Computed values

LDA predicts that CrHfPt6 (space group #123) has an average volume per atom of 14.9 A^3/atom.
r2SCAN predicts that YPd4Cu2Si (space group #166) (-1.5% (0001) biaxial strain) (remark: doubtful) has a strain-induced change in total energy of 4.574 meV per atom.
PET-MAD-S 1.6 (machine-learned potential) gives TaSiC2 (space group #115) a bulk modulus B of 208 GPa.
r2SCAN gives Cd2Zn4STe2Se3 (space group #8) a calculated lowest direct bandgap of 1.331 eV.
MACE-MPA-0 (machine-learned potential) gives In5GaN3As3 (space group P3m1) an average volume per atom of 17.5 A^3/atom.
r2SCAN gives ZrGa12 (space group #225) a D_calc of 5.384 g/cc, an average nearest-neighbor distance ⟨d_NN⟩ of 2.458 Å, an a-axis length of 10.46 Å and an average Ga-site bond length (5 nearest neighbors) of 2.491 Å.
r2SCAN gives CoNi5In2 (space group I4/mmm) an average DOS within approximately ±0.2 eV of the Fermi level of 0.765 states/eV per atom, a DOS spin polarization near E_F of -66.22 %, a G_VRH of 45.20 GPa, a Hill Young's modulus E_H of 123.4 GPa, a second-order elastic constant C11 of 249.9 GPa and a second-order elastic constant C12 of 55.65 GPa.
PBEsol predicts that Eu3SnZnTe5 (space group #160) (+3% (0001) biaxial strain) has an out-of-plane strain ε_⊥ for the (0001) orientation of -3.230 %.